First-principles data

compound, symmetry, case, functional, remark, net spin magnetic moment per cell [μB], maximum spin magnetic moment on a single atom [μB]
rutile SnO2, P42/mnm, "Li substituting for Sn, 1 in 8", PBEsol+SOC, doubtful, 2.968, 0.404